formula, space group, system, functional, remark, result
ordered Y3Al0.5Ga0.5N, Fm-3m, -, PET-OMat-S (machine-learned potential), -, E_f -1.01 eV atom⁻¹
Cu3Hg2S5, R3m, -, DFT (LDA), -, computed energy gap 0.00 eV
Ag2F5Sc, Immm, -, PET-MAD-S 1.6 (machine-learned potential), doubtful: the cell is unstable against strain in DFT, shear modulus (VRH average) 17.65 GPa; polycrystalline Young's modulus (Hill) 47.82 GPa; Hill-averaged Poisson ratio 0.355; isotropic aggregate VP 3.912 km/s; vt (polycrystal) 1.856 km/s; Debye temperature (elastic) 255.5 K
Al4Co5Pb, P4/mmm, -, WC, -, computed energy gap 0.00 eV
Bi4P2S3, P-3m1, -, r2SCAN+D3(BJ), -, lowest zone-centre optic mode frequency (negative when imaginary) 20.00 cm-1
HfK2O6Ru, Fm-3m, -, MACE-MPA-0 (machine-learned potential), without LO-TO splitting, highest optical phonon frequency at Γ 791 cm-1
Ba2ZrTaO6, Fm-3m, on the lattice of Ba2TiTaO6, DFT (r2SCAN), -, ρ(300 K) 12.2 μΩ-cm
Ge3PbSi3Sn, Pm, +0.8% (001) biaxial strain, DFT (r2SCAN), -, volume 25.4 Å3/atom
PtS2SeSnTe, C2/m, -, SCAN+rVV10, doubtful: it includes the strain energy of another functional's geometry, E_f -0.47 eV atom⁻¹
As2Sc3Se, Immm, -, DFT-PBEsol, -, DOS within ~0.2 eV of EF 0.306 states/eV per atom; shear modulus (VRH average) 60.76 GPa; polycrystalline Young's modulus (Hill) 149.4 GPa; Hill-averaged Poisson ratio 0.230; isotropic aggregate VP 5.828 km/s; vt (polycrystal) 3.453 km/s
Lu2O2S, P-3m1, -, PET-OMat-S+D3(BJ) (machine-learned potential), -, volume 15.0 Å3/atom
Ca2PtSn, P4/mmm, -, hybrid DFT (HSE06), -, computed energy gap 0.00 eV
Co4NiTi, F-43m, -, optB88-vdW, -, volume 11.8 Å3/atom
ordered Cs0.5Na0.5S, Imm2, -, DFT (r2SCAN), -, volume 37.7 Å3/atom
wurtzite BP, P63mc, "+1.5% biaxial strain in the (10-10) plane, other dimensions held", DFT (r2SCAN), -, average nearest-neighbour interatomic distance 1.965 angstrom; min. B–1NN distance 1.965 angstrom; distance from B to its farthest first-shell neighbor 2.008 angstrom
AsO6SnV, P312, -, PBEsol+SOC, not the ground state, net magnetic moment μ 0.21 μB per atom
Be4OSe3, P-43m, "+2% uniaxial deformation along [110], cell otherwise fixed", hybrid DFT (HSE06), -, computed energy gap 2.46 eV
ordered In0.25Ga0.75P0.25Sb0.75, P3m1, -, DFT (LDA), -, DOS within ~0.2 eV of EF 0.082 states/eV per atom
Y2Sc2AlN5, Immm, -, DFT (r2SCAN), -, computed energy gap 0.73 eV
Cu3Ag, Cmmm, -, r2SCAN+SOC, -, computed energy gap 0.00 eV
CuLuO2, R-3m, -, DFT-PBEsol, -, E_f -2.40 eV atom⁻¹
Cl3Cu, C2/m, -, PBE0, not the ground state, net magnetic moment μ 0.50 μB per atom
ordered Cs0.5Rb2.5CO3F, Pm, -, SevenNet-l3i5 (machine-learned potential), -, volume 20.6 Å3/atom
MgAu2SiTe4, I-42m, -, PET-OMat-S (machine-learned potential), without LO-TO splitting, highest optical phonon frequency at Γ 322 cm-1
F2N2Zn, C2/m, at a pressure of 1 GPa, vdW-DF2, -, volume 14.2 Å3/atom
paramontroseite vanadium dioxide, -, +1% (001) biaxial strain, HISS, -, net magnetic moment μ 0.33 μB per atom
O6Os2Sr, P-31m, -, rev-vdW-DF2, -, lowest zone-centre optic mode frequency (negative when imaginary) 100.4 cm-1
CaZnCdGaAl, C2, -, PET-OMat-S (machine-learned potential), -, largest normal-mode wavenumber at the simulation cell's Brillouin-zone center 259.8 cm-1; mixing energy relative to CaZn2GaAl and CaCd2GaAl in the Imm2 structure 14.27 meV per atom
HfNbTa2Ge2, Cmcm, -, DFT (r2SCAN), -, DOS within ~0.4 eV of EF 0.405 states/eV per atom; largest normal-mode wavenumber at the simulation cell's Brillouin-zone center 267.7 cm-1
AuBa2CuO4, P4/mmm, -, DFT-PBEsol, without LO-TO splitting, highest optical phonon frequency at Γ 589 cm-1
SrGeF6, Fm-3m, -, DFT (r2SCAN), -, static εr 4.2
AuF6K2Na, Fm-3m, -, DFT (r2SCAN), -, volume 15.8 Å3/atom